Computed values

BEEF-vdW gives Ni2PdAgIn2 in Amm2 (remark: doubtful: it includes the strain energy of another functional's geometry) a formation energy of 0.0 eV/atom.
mBEEF predicts that Sr4Zn2N2AsP in Pm, monoclinic (remark: doubtful: it includes the strain energy of another functional's geometry) has a formation energy of -0.9 eV/atom.